First-principles data

AlIn (space group P4/mmm) was studied in AM05 (remark: doubtful: the cell and its end members may not have kept one structure), where its enthalpy of mixing ΔH_mix with respect to pure I4/mmm indium and I4/mmm aluminum equals 192.4 meV/atom.